Be2Sn2As3P (space group C2), O on P's site by r²SCAN with HSE06 band edges (remark: further charges may be stable) → number of unpaired electrons in the +1 charge state 0.00, number of unpaired electrons in the -1 charge state 0.00, number of unpaired electrons in the -2 charge state 1
Sr3CaO4 (space group Cmmm), (221) surface, ending in Sr2O2 over SrCaO2, from the bulk band edges by HSE06 → valence band maximum below the vacuum level 4.56 eV
BiTi8O7 (space group Cmmm), neutral titanium-site vacancy, Ti-rich environment, lattice site 4h, frac. coords 0.33 0 0.5 by r2SCAN → E_f 0.73 eV
Ca2Zn3Si(1 1 1) slab (space group Fmmm), ZnSi termination above 2 Ca by r2SCAN → vertical relaxation of surface silicon (negative towards the centre of the slab) -0.14 Å, vertical relaxation of surface zinc (negative towards the centre of the slab) -0.29 Å
10H-SiC (space group P3m1), phosphorus substitutional on carbon, on the 1a site, fractional coordinates 0, 0, 0.68 by HSE06 → (0/+) level relative to the valence band maximum 2.84 eV, (0/+) level's depth below the conduction band minimum 0.07 eV [measured: SiC (4H, P63mc): defect level below the conduction band 93 meV (for P, donor, deeper of two levels); SiC (phase not stated): defect level below the conduction band 60 meV (for P, donor, hexagonal site)]
CaAl4S7 (space group Pmn2_1), calcium-site vacancy by r²SCAN with HSE06 band edges (remark: further charges may be stable) → number of unpaired electrons in the +2 charge state 0.00, number of unpaired electrons in the -1 charge state 1, number of unpaired electrons in the -2 charge state 0.00
FeIr3(1 1 2) slab (space group I4/mmm), FeIr3 termination above FeIr3 by r2SCAN → mean in-plane tensile surface stress 3.8 N/m
Ba6TeSe2S3(1 0 0) slab (space group C2/m), BaSeS termination above Ba, from the bulk band edges by r²SCAN+rVV10 → E_vac − E_CBM 2.26 eV
Li3Au (space group Fm-3m), (100) surface, ending in 2 Li over LiAu and, on the other side, ending in LiAu over 2 Li by r2SCAN → average surface energy of the two slab faces 0.69 J/m^2, mean direction-averaged surface stress (tensile positive) 0.7 N/m
Sr2LaTa3O11(1 0 0) slab (space group Immm), Sr2LaTa3O11 termination above Sr2LaTa3O11 by r2SCAN → filled surface-state position with respect to the VB maximum 0.43 eV, bulk CBM minus lowest unoccupied surface-state energy 0.60 eV, mean in-plane tensile surface stress 1.5 N/m
polar orthorhombic HfO2, interstitial hydrogen (H_i) diffusion, 1- charge state by RPA+ on r²SCAN's orbitals (remark: this method missed its lab check) → [1 0 0] migration barrier 0.76 eV
Al5As3S3 (space group Pmm2), Mn on Al's site, site 2h at 0.5 0.18 0.5 by r²SCAN with HSE06 band edges → (0/+) level relative to the valence band maximum 0.03 eV, (0/+) level's depth below the conduction band minimum 2.27 eV, (−/0) level relative to the valence band maximum 0.79 eV, (−/0) level's depth below the conduction band minimum 1.51 eV
TaH2(1 1 1) slab (space group Fm-3m), H termination above Ta by r2SCAN → surface energy σ 1.06 J/m^2
cubic ZnSe, aluminum substitutional on zinc paired with an aluminum substitutional on zinc by HSE06 (remark: shallow levels aren't counted) → most favorable charge state for all EF from VBM to CBM 2 e
monoclinic ZrO2 (space group P2_1/c), migration of the Ta_Zr–V_Zr pair, 3- charge state by r2SCAN → [0 0 1] migration barrier 3.26 eV, energy at the top of the highest solute-atom jump 2.31 eV, (1 0 0) in-plane migration barrier (upper bound) 3.36 eV, upper bound for the barrier height of long-range 3-D migration 4.16 eV
ordered In0.75Ga0.25P (space group P-43m), tin substitutional on indium by r²SCAN with HSE06 band edges → (0/+) level relative to the valence band maximum 1.56 eV, (0/+) level's depth below the conduction band minimum 0.01 eV
AgHg2AlTe4 (space group I-42m), lithium substitutional on mercury, optimal growth conditions for forming the defect by r²SCAN+rVV10 with HSE06 band edges → formation energy (charge 0, Fermi level at VBM) 0.67 eV, formation energy (charge -1, Fermi level at VBM) 0.69 eV
tetragonal SrTiO3, interstitial molybdenum (Mo_i) diffusion, 6+ charge state by r2SCAN (remark: In r2SCAN a form with the displaced host atom further from the guest, or the host further rearranged, lies up to 0.1 eV below the lowest compact form; this method missed its lab check) → Em (3D) 3.28 eV
Tb3ONSe2 (space group C2/m), arsenic substitutional on selenium, Wyckoff site 4i, x = 0.37, y = 0, z = 0.53 by r²SCAN with HSE06 band edges (remark: further charges may be stable; 4f levels left out) → (−/0) level relative to the valence band maximum 1.16 eV, (−/0) level's depth below the conduction band minimum 1.77 eV
YSiSe3 (space group P21/c), Si vacancy by r²SCAN with HSE06 band edges (remark: further charges may be stable) → number of unpaired electrons in the +1 charge state 1, number of unpaired electrons in the 0 charge state 0.00, number of unpaired electrons in the -2 charge state 0.00, number of unpaired electrons in the -3 charge state 1, number of unpaired electrons in the -4 charge state 0.00
Si2ON2 (space group Cmc2_1), titanium in an interstitial position by HSE06 → (−/0) level relative to the valence band maximum 5.12 eV, (−/0) level's depth below the conduction band minimum 1.47 eV
CuInGeSe4(0 0 1) slab (space group I-4), 2 Se termination above CuIn, from the bulk band edges by r²SCAN+rVV10 → valence band maximum below the vacuum level 5.49 eV
orpiment (As2S3) (space group P2_1/c), (0 1 0) surface, S termination above S and As, from the bulk band edges by r²SCAN+rVV10 → E_vac − E_CBM 3.91 eV
monoclinic Ga2O3, zirconium substitutional on gallium paired with the oxygen self-interstitial by HSE06 → association energy (Fermi level at the host's own trapped hole's level, > 0 is attractive) -0.13 eV, association energy (Fermi level in the middle of the gap, > 0 is attractive) 0.46 eV, association energy (Fermi level at the conduction band minimum, > 0 is attractive) 2.19 eV, association energy (neutral pair from neutral constituents, > 0 is attractive) 2.01 eV
BiSbTe3 (space group R3m), hydrogen in an interstitial position by r²SCAN+rVV10 with HSE06 band edges (remark: further charges may be stable) → (−/+) level relative to the valence band maximum 0.61 eV, (−/+) level's depth below the conduction band minimum 0.03 eV
Ba5Sb2OSe(0 0 1) slab (space group P4/mmm), BaSe termination above Ba, from the bulk band edges by r²SCAN+rVV10 → valence band maximum below the vacuum level 3.41 eV
AgZnPO4 (space group P2_1/c), chlorine substitutional on oxygen, Wyckoff 4e, x = 0.07, y = 0.12, z = 0.19 by r²SCAN with HSE06 band edges → (−/+) level relative to the valence band maximum 2.70 eV, (−/+) level's depth below the conduction band minimum 0.89 eV
TbCo4B (space group P6/mmm), (10-10) surface, ending in CoB over 4 Co and, on the other side, ending in Tb2Co2 over CoB by r2SCAN → average surface energy of the two slab faces 2.14 J/m^2, mean direction-averaged surface stress (tensile positive) 1.8 N/m
NbPtSi(1 0 0) slab (space group Pnma), Nb termination above Pt by r2SCAN → mean in-plane tensile surface stress -1.2 N/m
ordered Sc0.25Ga0.75N (space group Cm), scandium vacancy (V_Sc) diffusion, ion charge: 3, path: the easiest by HSE06 on a learned potential's paths → Em 1.04 eV
ordered Cd0.875Zn0.125Te (space group F-43m), indium substitutional on cadmium, on the 4a site, fractional coordinates 0, 0, 0 by DD-RSH-CAM → (0/+) level relative to the valence band maximum 2.00 eV, (0/+) level's depth below the conduction band minimum 0.01 eV
barytocalcite Ba0.5Ca0.5CO3(1 0 -1) slab, O termination above BaCO by r2SCAN → filled surface-state position with respect to the VB maximum 0.37 eV, mean in-plane tensile surface stress 0.0 N/m